Computed values

Formula; System; Method; Remark; Result
the reaction TiI4* + Al* → TiI3* + AlI* on Al-terminated γ-TiAl(110) precovered with 17.5 Al per nm²; 1.37 nm² cell; harmonic transition-state theory on optB88-vdW//rev-vdW-DF2; "the same calculation in rev-vdW-DF2 missed its lab check on clean surfaces' barriers; an adsorbed state may be short-lived; it may split as it lands; may be too fast, as any rise to the separated fragments isn't counted"; "log10 of the site-normalized forward rate constant in s⁻¹ at unit coverages, 200 °C 10.1; log10 of the site-normalized forward rate constant in s⁻¹ at unit coverages, 300 °C 10.5; log10 of the site-normalized forward rate constant in s⁻¹ at unit coverages, 400 °C 10.8"
4H-SiC; (F_C–Sc_Si) defect complex, 4H polytype, charge +2, on the C site with 4 Si at 1.88 to 1.90 Å and the Si site with 4 C at 1.88 to 1.89 Å, atom: C with 3 Si at 1.83 to 1.84 Å and 1 Sc at 2.08 Å, 2.1 Å from the defect; r2SCAN ΔSCF; such values missed their lab check; "C 1s binding energy shift with respect to the corresponding site in the pristine bulk -0.24 eV; C 1s BE shift referenced to the mean over C sites in the pristine host -0.27 eV; initial-state contribution to the C 1s core-level shift relative to the same site in the perfect crystal -0.17 eV; final-state relaxation contribution to the C 1s BE shift from the perfect-lattice value at the same site -0.07 eV"